Calculated properties

Calculations on tetragonal LiThNS (P4/nmm) with r²SCAN yield an average volume per atom of 18 Å^3/atom.

With r²SCAN, we obtain for orthorhombic LaNi$_2$Au$_3$ (Imm2) an average volume per atom of 18 Å^3/atom.

Calculations on La5PTe5 (C2/m) with r2SCAN+rVV10 yield an average volume per atom of 35 Å^3/atom.

Calculations on monoclinic YBi$_3$Se$_6$ (P2$_1$/m) with r2SCAN+rVV10 yield an average volume per atom of 28 Å^3/atom.

Calculations on rhombohedral CsLi$_2$HoI$_6$ (R-3) with r2SCAN+rVV10 yield an average volume per atom of 44 Å^3/atom.

Calculations on trigonal Rb$_3$Li$_2$MgF$_9$ (P-3m1) with r²SCAN yield an average volume per atom of 14 Å^3/atom.

Calculations on orthorhombic Ag$_2$Au$_4$Ga$_3$ (Cmce) with r²SCAN yield an average volume per atom of 18 Å^3/atom.

With r²SCAN, we obtain for tetragonal Sr$_2$Ru$_5$Ga$_9$ (I4/mmm) an average volume per atom of 16 Å^3/atom.

With r2SCAN+rVV10, we obtain for monoclinic CmBrCl$_2$ (Pm) an average volume per atom of 26 Å^3/atom.

Calculations on monoclinic Dy$_2$HgO$_4$ (C2/m) with r²SCAN yield an average volume per atom of 15 Å^3/atom.

Calculations on monoclinic Ca$_2$Ag$_2$Ge (C2/c) with r²SCAN yield an average volume per atom of 23 Å^3/atom.

Calculations on triclinic C$_{20}$H$_{36}$N$_4$O$_4$P$_2$S$_4$ (P-1) with r2SCAN+rVV10 yield an average volume per atom of 10 Å^3/atom.

With r²SCAN, we obtain for Ta4GaSiC2 (P-6m2) an average volume per atom of 14 Å^3/atom.

With r²SCAN, we obtain for tetragonal YScPd$_6$ (P4/mmm) an average volume per atom of 16 Å^3/atom.

With r²SCAN, we obtain for orthorhombic CsTlCaF$_6$ (Imma) an average volume per atom of 21 Å^3/atom.

With r2SCAN+rVV10, we obtain for orthorhombic Y$_4$SbSe$_2$ (Cmcm) an average volume per atom of 26 Å^3/atom.